Calculated properties

TaVWSi6(1 1 0) (space group Fmm2, No. 42) (t_film = 7.9 Å) was studied in DFT-r2SCAN, where its average distance from each atom to its closest neighbor equals 2.448 Å, its film thickness t from the outermost nuclear positions equals 7.469 Å and its separation of the closest pair of atoms equals 2.288 Å.